Simulation summary

[r²SCAN+rVV10, against HSE06's band edges] monoclinic Mg2CdBe2Te5 in C2, P_Te: P acceptor binding energy measured from the VBM = 0.52 eV, ionisation energy of the defect's deepest level with respect to the closer band edge = 0.52 eV